| formula | symmetry | theory | remark | formation energy [eV per atom] | measured |
|---|---|---|---|---|---|
| GeSi3C3Sn | Cm | LDA | - | 0.3 | - |
| BaCu2Ni3 | No. 191 | MACE-MPA-0 (machine-learned potential) | - | 0.0 | - |
| NaYSSe | R3m | LDA | - | -1.9 | - |
| GeSiW | No. 12 | r2SCAN | - | -0.1 | - |
| Al2CuSi | No. 194 | SevenNet-l3i5 (machine-learned potential) | doubtful: it relaxed to a cell whose proportions differ from the given one's by over 8% | 0.1 | - |
| WVC2 | Pmm2 | r2SCAN | - | -0.2 | - |
| Hf2N4RuTi | No. 10 | r2SCAN | - | -1.3 | - |
| GaInAl2O6 | P-3m1 | PBEsol | - | -2.4 | - |
| CuGaRh2 | No. 225 | rev-vdW-DF2 | - | -0.3 | - |
| Al7P2As3Sb2 | R3m | SevenNet-l3i5 (machine-learned potential) | - | -0.4 | - |
| CsNaSe | No. 187 | HSE06 | - | -1.1 | - |
| C2Cl4S2 | No. 14 | HSE06+D3(BJ) | - | -0.1 | - |
| AsCa2CdSb | No. 36 | rev-vdW-DF2 | doubtful: it includes the strain energy of another functional's geometry | -0.9 | - |
| Br2F4HfK2 | No. 12 | PBEsol | - | -2.9 | - |
| Ge3S5Se | No. 8 | rVV10 | - | -0.3 | - |
| CdCsCuSe2 | No. 67 | PET-OMat-S (machine-learned potential) | - | -0.7 | - |
| zirconium germanate | No. 65 | PBEsol | - | -2.5 | - |
| Pt7Sn | Fm-3m | PBEsol | - | -0.2 | - |
| Li3NaS4Sr2 | No. 8 | PET-MAD-S 1.6 (machine-learned potential) | - | -1.9 | - |
| BeBr5CsMg | No. 1 | r2SCAN | - | -1.7 | - |
| potassium metaphosphate | No. 160 | SevenNet-0 (machine-learned potential) | - | -2.1 | KPO3 (monoclinic, P21/c): formation enthalpy = -1246 kJ/mol |
| In3NaP2Se2 | No. 115 | PBEsol+D3(BJ) | - | -0.4 | - |
| CdMgSb4Si2 | No. 82 | PBEsol | - | 0.0 | - |
| HfTaW | No. 74 | r2SCAN | - | -0.1 | - |